Simulation summary

Within r2SCAN+rVV10 with HSE06 band edges, Fm-3m RbI(110) on P21/c ZnAs2(100) is found to have an E_v(RbI) - E_v(ZnAs2) of -2.52 eV and an E_c(RbI) - E_c(ZnAs2) of 1.20 eV. amorphous Hf0.6Ti0.4O2 on GaN was studied in r2SCAN with hybrid band edges (remark: a learned potential made the glass; this method failed a lab check: barrier for electrons), where its E_c(Hf0.6Ti0.4O2) - E_c(GaN) equals 1.258 eV. Ti substituting for Ni at the NiGe(001)/Ge(001) interface (2D concentration of 1.03×10¹⁴ atoms per cm²) was studied in HSE06 hybrid DFT (remark: the Fermi level reaches a band edge; a coarse k-mesh; an idealized interface; the same calculation in r2SCAN failed its lab check), where its Δφ_Bn, doped minus clean interface equals -0.05 eV. the interface between Au(001) and RuO2(101) was studied in r2SCAN+rVV10, where its W_sep equals 1.25 J m-2, its work of adhesion W_ad (at most 2γ_metal) equals 1.25 J m-2, its angle of contact equals 96 degrees and its interface spacing equals 1.94 angstrom. P4/mmm TiAl(110) on I4/mmm Ba2SnO4(001) was studied in r2SCAN+rVV10 (remark: this method failed a lab check: work of separation), where its W_sep equals 1.31 J m-2. NbPt2/O-terminated diamond(100) was studied in r2SCAN with HSE06 band edges (remark: this method failed its lab check), where its n-type barrier height equals 3.77 eV and its p-type barrier height equals 1.53 eV. Within r2SCAN+rVV10 with HSE06 band edges, P63/mmc Cr2AlC(0001) on Pnma BiF3(100) (remark: this method failed a lab check: a barrier's change between two metals on one substrate) is found to have a p-type barrier height of 4.11 eV. Within HSE06 with spin–orbit coupling, GaAsSb (Sb content 50%)/InAlAs (In content 37.5%) grown on InP(001) is found to have an E_c(In0.375Al0.625As) - E_c(GaAs0.5Sb0.5) of 0.186 eV, an E_v(GaAs0.5Sb0.5) - E_v(In0.375Al0.625As) of 0.684 eV, a calculated E_g(GaAs0.5Sb0.5) of 0.741 eV and a calculated E_g(In0.375Al0.625As) of 1.611 eV. cubic ThN(100)/rhombohedral GeTe(11-20) was studied in r2SCAN+rVV10, where its closest atomic contact across the interface equals 2.09 angstrom and its interface dipole equals -1.95 eV. Within r2SCAN with HSE06 band edges, Nb3Rh on Si(001) (remark: this method failed its lab check) is found to have an n-type barrier height of 0.45 eV and a p-type barrier height of 0.67 eV. cubic Ca3BiN(110) contacted by hexagonal La(0001) was studied in r2SCAN+rVV10 with HSE06 band edges (remark: this method failed a lab check: a barrier's change between two metals on one substrate), where its n-type barrier height equals 0.02 eV. cubic CuCl(110)/cubic SiGe(110) was studied in r2SCAN+rVV10, where its W_sep equals 1.06 J m-2, its minimum atom–atom separation across the interface equals 2.28 angstrom and its interface dipole equals -1.47 eV.